Computed values

MACE-MPA-0 (machine-learned potential) predicts that γ-germanium monotelluride (remark: doubtful: it includes the strain energy of another functional's geometry) has an energy relative to the rock-salt phase of 2.91 meV/atom. r2SCAN+SOC predicts that thallous chloride [F-43m, No. 216] has an energy relative to the rock-salt phase of 127.0 meV/atom. SevenNet-0 (machine-learned potential) gives wurtzite AlSb [P63mc] (started as Cmc21) an energy relative to the rock-salt phase of -174.3 meV/atom. r2SCAN+D4 gives sodium iodide [Cmmm, No. 65] (remark: doubtful: it relaxed to a cell whose proportions differ from the given one's by over 8%) an energy relative to the rock-salt phase of 125.5 meV/atom. rev-vdW-DF2 predicts that CsCl-type lead(II) selenide has an energy relative to the rock-salt phase of 209.0 meV/atom. PBE+D3(BJ) predicts that BaS [P63/mmc] (started as wurtzite) (remark: doubtful: it includes the strain energy of another functional's geometry) has an energy relative to the rock-salt phase of 157.1 meV/atom. LDA predicts that calcium telluride [Pm-3m, No. 221] has an energy relative to the rock-salt phase of 296.4 meV/atom. r2SCAN+SOC gives lutetium monotelluride [P-6m2, No. 187] (remark: doubtful: it includes the strain energy of another functional's geometry) an energy relative to the rock-salt phase of -23.93 meV/atom. PBEsol gives δ′-niobium mononitride (remark: doubtful: it includes the strain energy of another functional's geometry) an energy relative to the rock-salt phase of -153.6 meV/atom. PBE gives WC-type TaC [P-6m2] (remark: doubtful: it includes the strain energy of another functional's geometry) an energy relative to the rock-salt phase of 415.4 meV/atom. PBE predicts that LuS [F-43m] (remark: doubtful: it includes the strain energy of another functional's geometry) has an energy relative to the rock-salt phase of 353.6 meV/atom. LDA predicts that h-magnesia [P6₃/mmc, No. 194] (remark: doubtful: it includes the strain energy of another functional's geometry) has an energy relative to the rock-salt phase of 79.67 meV/atom. GFN1-xTB (tight binding) gives PbTe [P63/mmc] an energy relative to the rock-salt phase of 2.25 meV/atom. PBE+D3(BJ) predicts that InTe [Pm-3m] has an energy relative to the rock-salt phase of 189.5 meV/atom. vdW-DF-C09 gives CsCl-type silver(I) bromide [Pm-3m, No. 221] an energy relative to the rock-salt phase of 70.11 meV/atom. PBE predicts that zincblende magnesium sulphide has an energy relative to the rock-salt phase of 53.27 meV/atom. SCAN gives alpha-germanium monoselenide (remark: doubtful: it includes the strain energy of another functional's geometry) an energy relative to the rock-salt phase of -3.68 meV/atom. PBEsol predicts that tin(II) selenide [F-43m, No. 216] has an energy relative to the rock-salt phase of 332.4 meV/atom. PBE predicts that table salt [P6₃/mmc, No. 194] has an energy relative to the rock-salt phase of 58.71 meV/atom. PET-OMAD-S+D3(BJ) (machine-learned potential) predicts that LiBr [Pm-3m] has an energy relative to the rock-salt phase of 280.5 meV/atom. PET-MAD-S 1.6 (machine-learned potential) gives ZrC [P-6m2] an energy relative to the rock-salt phase of 776.3 meV/atom. r2SCAN predicts that rubidium bromide [P6₃/mmc, No. 194] (remark: doubtful: it includes the strain energy of another functional's geometry) has an energy relative to the rock-salt phase of 65.25 meV/atom. PET-OMat-S (machine-learned potential) gives vanadium monoselenide [P6₃mc, No. 186] an energy relative to the rock-salt phase of 63.97 meV/atom. PBE predicts that scandium arsenide [P6₃/mmc, No. 194] (initially NiAs-type) (remark: doubtful: it includes the strain energy of another functional's geometry) has an energy relative to the rock-salt phase of 74.71 meV/atom. PET-OMat-S+D3(BJ) (machine-learned potential) predicts that aluminum nitride [P-6m2, No. 187] has an energy relative to the rock-salt phase of 623.5 meV/atom. WC gives zinc-blende HfC [F-43m] (remark: doubtful: it includes the strain energy of another functional's geometry) an energy relative to the rock-salt phase of 712.8 meV/atom. PBE+D4+SOC predicts that cesium bromide [F-43m, No. 216] (remark: doubtful: it includes the strain energy of another functional's geometry) has an energy relative to the rock-salt phase of 126.8 meV/atom. PBE predicts that germanium antimonide [P6₃/mmc, No. 194] (remark: doubtful) has an energy relative to the rock-salt phase of 28.09 meV/atom. rev-vdW-DF2 gives germanium monosulfide [F-43m, No. 216] an energy relative to the rock-salt phase of 325.3 meV/atom. PBE+D3(BJ) gives silver(I) chloride [P6₃mc, No. 186] an energy relative to the rock-salt phase of 64.33 meV/atom. PET-OMat-S (machine-learned potential) gives KBr [F-43m] an energy relative to the rock-salt phase of 93.96 meV/atom. PBE gives zirconium mononitride [F-43m, No. 216] (remark: doubtful: it includes the strain energy of another functional's geometry) an energy relative to the rock-salt phase of 373.2 meV/atom.